First-principles data

At the r2SCAN+rVV10 level, the etch step (*O)SiF3 + F(g) → *O• + SiF4(g) (F• breaking the last Si-O back bond, from the Si side; once the site has reacted with 2 HF) on α-cristobalite SiO₂(101) with an F coverage of 4.9 nm⁻² (1.63 nm^2 surface supercell) shows a ZPE(TS) − ZPE(adsorbed state) of -0.02 eV, a zero-point correction to the apparent activation barrier, measured from the separated reactants of 0.00 eV, a ΔZPE_ads (before reaction) of 0.02 eV and a zero-point energy correction to the reaction energy, from separated reactants to separated products of 0.00 eV.

At the r2SCAN on HSE06 geometries level, a vanadium substitutional on Al in wurtzite AlN [P6₃mc] (charge 0, spin 1, about C3v symmetry, nucleus: Al with 4 N at 1.88 to 1.90 Å, 3.12 Å from the atom with the most spin, mean of 3 alike) shows a ²⁷Al quadrupolar coupling constant of 1.88 MHz and a Voronoi spin population of the atom of 0.006 electrons.